{"formula": "NbLiF₆", "sg": "R-3", "xc": "r2SCAN", "shear elastic modulus [GPa]": 19, "Young's modulus E [GPa]": 37}
{"formula": "NiTm₃Ge₃", "sg": "C2/c", "xc": "PBE", "enthalpy of formation [eV per atom]": -0.80}
{"formula": "GaOSe", "sg": "P2₁", "xc": "r2SCAN+rVV10", "average volume per atom [Å3/atom]": 20.8}
{"formula": "Ni₈La₈Ca₃", "sg": "P-6m2", "xc": "the learned potential PET-OMATPES, at its own relaxed structure and not DFT's", "relaxed volume (MLIP only) [Å3/atom]": 31.47, "MLFF formation energy at the MLFF-optimized geometry [eV per atom]": -0.171, "MLIP hull distance at the MLIP-optimized geometry [meV per atom]": 62}
{"formula": "PdAl2S4", "sg": "I4/m", "xc": "HSE06", "calculated band gap [eV]": 2.93}
{"formula": "Ta₄Hf₃C₆Cl₂", "sg": "P-3m1", "xc": "r2SCAN+rVV10", "average volume per atom [Å3/atom]": 13.2}
{"formula": "Rb3VO4", "sg": "I-43m", "xc": "r2SCAN", "enthalpy of formation [eV per atom]": -2.26}
{"formula": "MoCa₃O₆", "sg": "R-3", "xc": "r2SCANh", "magnetic moment [Bohr magnetons per atom]": 0.00}